Formula	System	Theory	Remark	Result
clean amorphous InGaZnO₄	O atom (bonded to C and Si, and to Zn of the surface) of intact adsorbed Si(OEt)4, adsorbate coverage of 0.86 per nm²	HSE06 ΔSCF on r²SCAN+rVV10 geometries	not checked against measurements; one small patch, and a learned potential made the glass; at best metastable, as a reacted form is lower	core-level O 1s binding-energy shift (relative to O bonded to C and Si in gaseous Si(OEt)4) 0.75 eV
the gas-phase dissociation ZrClBr⁺ → ZrBr + Cl⁺	-	ωB97M-V//ωB97X-D3(BJ)	not checked against measurements; a ground state's spin is unsure	dissociation energy at 0 K 11.17 eV
gaseous PdH2	name: palladium dihydride	PBE0-D3(BJ)//ωB97X-D3(BJ)	not checked against measurements	anion vertical detachment energy 2.65 eV
Zn + Tc system (two neutral atoms in free space)	lowest state found, referenced to the free atoms	scalar-relativistic Hartree-Fock	not checked against measurements	interaction energy (1.3 Å apart) 40.90 eV; interaction energy (1.4 Å apart) 28.22 eV; interaction energy (1.5 Å apart) 19.31 eV; interaction energy (1.6 Å apart) 13.46 eV; interaction energy (1.8 Å apart) 6.701 eV; interaction energy (2 Å apart) 3.385 eV